Computed values

When a single Co atom adsorbed on clean NiAl(110) is calculated with r2SCAN+rVV10, the shortest adatom–Ni bond length at the saddle point of the hop with the lowest activation energy is 2.22 Å, the elevation above the unadsorbed surface's outermost atom at the activated state of the easiest hop is 1.69 Å, the q_Bader(TS), lowest-barrier hop is -0.24 e and the absolute Hirshfeld spin moment of the adatom at the saddle point of the easiest hop is 2.03 Bohr magnetons.